Simulation summary

RPBE ΔSCF on r2SCAN+rVV10 geometries gives an O atom (bonded to N, and to Al of the surface) of intact adsorbed NO on clean Al(111) (at a coverage of 0.91/nm²) (remark: not checked against measurements; at best metastable, as a reacted form is lower) a shift in O 1s core ionisation energy (binding energy plus adsorbate-free surface work function) relative to oxygen attached to 2 H in H2O gas of -5.56 eV.
r2SCAN ΔSCF on HSE06+D3(BJ) geometries predicts that an O atom (bonded to 2 Al at 1.71 to 1.72 Å with an angle of 116°; 0.0 Å from the defect's centre; 1.1 Å into the amorphous Al2O3 from the interface) at an O dangling bond (backed by two Al) (charge -1; 1.1 Å into the amorphous Al2O3 from the interface) in a stack of a-Al2O3 on monolayer MoS2 (remark: atoms' shifts narrowly missed their lab check; one small model of the interface; includes a wider rearrangement of the stack; not converged with the cell's size) has a change in the same atom's O 1s binding energy on introducing the defect of -2.84 eV.
r2SCAN ΔSCF on r2SCAN+rVV10 geometries gives an O atom (bonded to H and C; donating an H bond to O) of intact adsorbed EtCOOH on clean anatase TiO2(101) surface (at a coverage of 0.86/nm²) (remark: not checked against measurements) a core-level O 1s binding-energy shift (relative to O bonded to H and C in gaseous EtCOOH) of -1.05 eV, an initial-state part of the O 1s shift (relative to O bonded to H and C in gaseous EtCOOH) of 0.74 eV and a final-state (screening) part of the O 1s shift (relative to O bonded to H and C in gaseous EtCOOH) of -1.79 eV.
LAK ΔSCF on r2SCAN geometries gives the O atom (of those within 4 Å) whose 1s level changes most at an O vacancy (charge +2) in In-Ga-Zn oxide (amorphous, 1:4:1 metal atomic ratio) (remark: not checked against measurements; a learned potential made the glass; without the cell's charged background, about 0.2 eV higher per unit of positive charge; most sites include a lasting rearrangement of the glass) a chemical shift of the O 1s binding energy with respect to its average in the defect-free film, averaged over the 3 O atoms bound to 2 In and 2 Ga of 0.29 eV, a chemical shift of the O 1s binding energy with respect to its average in the defect-free film, averaged over the 5 O atoms bound to 1 In and 2 Ga of -0.11 eV and an O 1s ⟨ΔEb⟩ over the 3 sites with bonds to 1 In, 1 Ga and 1 Zn (zero at the mean O binding energy of the film without defects) of -0.21 eV.
HSE06 ΔSCF on r2SCAN+rVV10 geometries predicts that a surface O atom (bonded to H and 2 La; accepting an H bond from O; 0.1 Å below the adsorbate-free surface's top heavy atom) beside reacted SiH2I2 (split into H2ISi (on O) and I (on La)) on hydroxylated hexagonal La2O3(0001) with a surface OH concentration of 10.0 × 10¹⁴ cm⁻² (at a coverage of 0.83/nm²) (remark: its lab check passed, but had no case like this; one of several forms of this termination; the surface is metastable, as it has a lower form; the substrate's O line converged slowly; other products may be lower; a little less sure, as it converged slowly) has an O 1s BE shift from the substrate signal of 2.38 eV.
PBEsol ΔSCF on HSE06 geometries gives an O atom (bonded to 1 Al at 1.95 Å and 3 Hf at 2.15 to 2.25 Å; 4.5 Å from the defect's centre; 1.2 Å into the amorphous HfO2 from the interface) at interstitial H (charge -1; 3.5 Å into the amorphous HfO2 from the interface) in a stack of amorphous Al2O3 with an amorphous HfO2 overlayer (remark: atoms' shifts narrowly missed their lab check; one small model of the interface; includes a wider rearrangement of the stack) a change in the same atom's O 1s binding energy on introducing the defect of -0.14 eV, an O 1s core-level shift in the initial-state approximation, with respect to the same atom in the absence of the defect of -0.19 eV and a final-state relaxation contribution to the O 1s BE shift vs. the same atom with no defect of 0.05 eV.
LAK ΔSCF on r2SCAN geometries gives an O atom (neighbours Zn at 1.97 Å (which has 4 O), Zn at 2.00 Å (4 O), Zn at 2.05 Å (4 O), Zn at 2.16 Å (3 O); 2.59 Å from the defect) at an O vacancy with one H 2.1 Å away (charge -1; as H on metal; the missing O was bonded to 1 Ga and 2 Zn; the metals nearest to the vacant site are Ga at 1.5 Å, Zn at 1.6 Å, Zn at 1.9 Å, Ga at 3.3 Å and Zn at 3.4 Å) in In-Ga-Zn oxide (amorphous, 1:1:4 metal atomic ratio) (remark: not checked against measurements; a learned potential made the glass; it may ionize in a larger cell; metals trap two of the electrons, and in HSE06 such forms are almost never as stable as charge +1; without the cell's charged background, about 0.2 eV higher per unit of positive charge) an O 1s core-level shift (CLS) from the mean O binding energy in the pristine film of -0.54 eV.
HSE06 ΔSCF on r2SCAN+rVV10 geometries gives an O atom (bonded to C and Si, and to Si of the surface; O-C 1.44 Å, O-Si 1.92 Å, O-surface Si 1.75 Å) of intact adsorbed Si(nPr)(OMe)3 on dried amorphous SiO2, with strained, exposed Si and 1.4 free OH per nm² (coverage 0.69 per nm²) (remark: not checked against measurements; one small patch, and a learned potential made the glass; the surface is metastable, as it has a lower form) a core-level O 1s binding-energy shift (relative to O bonded to C and Si in gaseous Si(nPr)(OMe)3, 1.42 and 1.64 Å from its heavy neighbours) of 1.62 eV.